DFT results

interstitial H near the interface of pseudomorphic Ge on Si(001), 2.7 Å into the Si from interface 1, bonded to 1 Ge + 1 Si at charge +1, bonded to 1 Si at charge -1; HISS (remark: one site in one model; shallow levels aren't counted); stable charge q for E_V ≤ E_F ≤ E_C of Ge -1 e
trivalent germanium defect (bonded to two Ge and one O) capped with H near the (001) Ge/Al2O3 interface, 0.2 Å into the Ge from interface 2, the lower (001) face of Ge against Al2O3; r2SCAN (remark: one site in one model; shallow levels aren't counted; a lower structure may be missing); stable charge q for E_V ≤ E_F ≤ E_C of Ge 0.00 e